DFT results

Task: estimate the DFT-HSE06 result for V4C3Si (P63/mmc).
Answer: incompressibility 274 GPa

Q: What does DFT-PBEsol give for Ru3Rh4Co7 (P3m1)?
A: The incompressibility is 268 GPa.

Q: What does PET-MAD-S 1.6 (machine-learned potential) give for IrRhZnSi (F-43m)?
A: The incompressibility is 227 GPa.

Task: estimate the DFT-PBEsol result for LaTaO4 (C2/c).
Answer: incompressibility 144 GPa